GGA-PBEsol gives orthorhombic Mo₂NiB₂ a density of states within about 0.2 eV of the Fermi level of 0.372 states/eV per atom, a Drude plasma energy (mean over directions) of 3.341 eV and a resistivity times mean free path, ρλ (mean over directions) of 16.81 10⁻¹⁶ Ω m².
BEEF-vdW predicts that HfCo2Au (space group P4/mmm) has a density of states within about 0.2 eV of the Fermi level of 0.537 states/eV per atom, a mean Fermi velocity of 2.467 10⁵ m/s, a spin polarisation near the Fermi level of -88.57 %, a shear modulus (Hill average) of 96.48 GPa, a Young's modulus (Hill average) of 244.4 GPa and an elastic constant C11 of 283.6 GPa.
DFT-LDA gives Pd₃Hg (space group I4/mmm) (constrained to the Pd₃In lattice) a density of states within about 0.2 eV of the Fermi level of 1.016 states/eV per atom and a mean Fermi velocity of 2.412 10⁵ m/s.
rev-vdW-DF2 gives AlB2-type NbB₂ (space group P6/mmm) (-0.8% biaxial strain parallel to (10-10)) a density of states within about 0.2 eV of the Fermi level of 0.342 states/eV per atom, a mean Fermi velocity of 8.276 10⁵ m/s, an energy relative to the unstrained cell of 2.333 meV/atom and a mean in-plane stress, positive in tension of -5.071 GPa.
HSE06 hybrid DFT gives ZnAg (space group P-3m1) a density of states within about 0.2 eV of the Fermi level of 0.208 states/eV per atom and a mean Fermi velocity of 10.13 10⁵ m/s.
WC predicts that HfMo₂N₂ (space group Immm) has a density of states within about 0.2 eV of the Fermi level of 0.466 states/eV per atom.
GGA-PBEsol gives alpha-Zr (space group P6₃/mmc) (+3% shear deformation between [11-20] and [0001]) a density of states within about 0.2 eV of the Fermi level of 1.104 states/eV per atom, a mean Fermi velocity of 2.954 10⁵ m/s, a Drude plasma energy (mean over directions) of 4.124 eV, a resistivity times mean free path, ρλ (mean over directions) of 12.65 10⁻¹⁶ Ω m², an energy relative to the unstrained cell of 1.133 meV/atom and a shear stress of 0.607 GPa.
DFT-LDA gives Mo₂Ru (space group P4/mmm) a density of states within about 0.2 eV of the Fermi level of 1.325 states/eV per atom.
AM05 predicts that Y2Sc2Ge2N (space group I4/mmm) has a density of states within about 0.2 eV of the Fermi level of 0.795 states/eV per atom.
r2SCAN meta-GGA predicts that FeCo₂Ga₃ (space group P4/mmm) (remark: doubtful: it relaxed to a cell whose proportions differ from the given one's by over 8%) has a density of states within about 0.2 eV of the Fermi level of 0.453 states/eV per atom, a spin polarisation near the Fermi level of -44.85 % and a largest spin moment on one atom of 2.586 μB.
HSE06 hybrid DFT predicts that MgPd5Se (space group P4/mmm) has a density of states within about 0.2 eV of the Fermi level of 0.251 states/eV per atom.
GGA-PBEsol gives Ti2NiSi (space group P4/mmm) a density of states within about 0.2 eV of the Fermi level of 1.074 states/eV per atom, a mean Fermi velocity of 2.802 10⁵ m/s, a shear modulus (Hill average) of 40.77 GPa, a Young's modulus (Hill average) of 113.0 GPa, an elastic constant C11 of 189.8 GPa and an elastic constant C12 of 140.1 GPa.
r2SCAN meta-GGA gives TiMoAl₂ (space group Imm2) a density of states within about 0.2 eV of the Fermi level of 0.658 states/eV per atom, a mean Fermi velocity of 2.784 10⁵ m/s, a Drude plasma energy (mean over directions) of 3.322 eV and a resistivity times mean free path, ρλ (mean over directions) of 17.14 10⁻¹⁶ Ω m².
OFR2 gives HfTi₂B₆ (space group P6/mmm) (constrained to the HfZr₂B₆ lattice) a density of states within about 0.2 eV of the Fermi level of 0.150 states/eV per atom.
r2SCAN meta-GGA gives InB₃P₄ (space group R3m) (P = 10 GPa) a density of states within about 0.2 eV of the Fermi level of 0.144 states/eV per atom.
HSE06 hybrid DFT gives Sc₂RuNi (space group Fm-3m) a density of states within about 0.2 eV of the Fermi level of 0.283 states/eV per atom and a mean Fermi velocity of 5.643 10⁵ m/s.
HSE06 hybrid DFT predicts that In₃PAs₂ (space group I4/mmm) has a density of states within about 0.2 eV of the Fermi level of 0.425 states/eV per atom.
r2SCAN meta-GGA gives Ag₆Al (space group C2/m) a density of states within about 0.2 eV of the Fermi level of 0.272 states/eV per atom.
BLYP predicts that CdSe (space group P3₁21) has a density of states within about 0.2 eV of the Fermi level of 0.029 states/eV per atom.
r2SCAN meta-GGA gives BaIrSiO6 (space group P312) (+1% uniaxial strain along [11-20]) a density of states within about 0.2 eV of the Fermi level of 0.199 states/eV per atom, a spin polarisation near the Fermi level of 63.47 %, a largest spin moment on one atom of 1.262 μB, an energy relative to the unstrained cell of 0.691 meV/atom and a uniaxial stress, positive in tension of 1.600 GPa.
GW (G₀W₀@PBEsol) gives B2 CoAl (space group Pm-3m) (+2.4% shear strain between [110] and [001]) a density of states within about 0.2 eV of the Fermi level of 0.416 states/eV per atom and a mean Fermi velocity of 2.536 10⁵ m/s.
PBEsol+SOC gives CoNiZnGe (space group I-4m2) a density of states within about 0.2 eV of the Fermi level of 0.590 states/eV per atom.
GGA-PBEsol predicts that In₂GaPBi₂ (space group P3m1) has a density of states within about 0.2 eV of the Fermi level of 0.146 states/eV per atom, a shear modulus (Hill average) of 18.69 GPa, a Young's modulus (Hill average) of 49.19 GPa, an elastic constant C11 of 71.37 GPa, an elastic constant C12 of 33.03 GPa and an elastic constant C13 of 27.70 GPa.
r2SCAN meta-GGA gives MoPt2Ag (space group P4/mmm) a density of states within about 0.2 eV of the Fermi level of 0.530 states/eV per atom and a mean Fermi velocity of 5.445 10⁵ m/s.
SCAN predicts that TaTe₂ (space group P6₃/mmc) (constrained to the VTe₂ lattice) has a density of states within about 0.2 eV of the Fermi level of 0.772 states/eV per atom.
GGA-PBEsol gives Lu₂InSe (space group R-3m) (constrained to the Sc₂InSe lattice) a density of states within about 0.2 eV of the Fermi level of 0.419 states/eV per atom, a mean Fermi velocity of 5.265 10⁵ m/s, a Drude plasma energy (mean over directions) of 4.188 eV, a Drude plasma energy (in the basal plane) of 4.331 eV, a Drude plasma energy (along c) of 3.887 eV and a resistivity times mean free path, ρλ (mean over directions) of 17.45 10⁻¹⁶ Ω m².
r²SCAN+rVV10 predicts that AgAl4Si (space group P4/mmm) (remark: doubtful) has a density of states within about 0.2 eV of the Fermi level of 0.321 states/eV per atom.
r2SCAN meta-GGA gives Co₂NiIn₃ (space group C2/m) a density of states within about 0.2 eV of the Fermi level of 0.611 states/eV per atom, a shear modulus (Hill average) of 41.08 GPa, a Young's modulus (Hill average) of 111.1 GPa, a Poisson's ratio (Hill average) of 0.353, a longitudinal speed of sound in a polycrystal of 4.394 km/s and a transverse speed of sound in a polycrystal of 2.096 km/s.
GGA-PBEsol gives ScLa (space group P-6m2) a density of states within about 0.2 eV of the Fermi level of 2.038 states/eV per atom, a mean Fermi velocity of 2.157 10⁵ m/s, a Drude plasma energy (mean over directions) of 3.631 eV, a Drude plasma energy (in the basal plane) of 3.451 eV, a Drude plasma energy (along c) of 3.967 eV and a resistivity times mean free path, ρλ (mean over directions) of 11.36 10⁻¹⁶ Ω m².
rVV10 predicts that NbTe₂ (space group R3m) has a density of states within about 0.2 eV of the Fermi level of 1.017 states/eV per atom and a mean Fermi velocity of 2.372 10⁵ m/s.
DFT-LDA gives W₂SiC (space group Imm2) a density of states within about 0.2 eV of the Fermi level of 0.251 states/eV per atom and a mean Fermi velocity of 4.538 10⁵ m/s.
DFT-LDA predicts that WMoGa (space group I4mm) has a density of states within about 0.2 eV of the Fermi level of 0.810 states/eV per atom and a mean Fermi velocity of 3.453 10⁵ m/s.